First-principles data

[DFT-PBEsol] YNi4Ge in Cmmm, #65: density of states within about 0.4 eV of the Fermi level = 0.670 states/eV per atom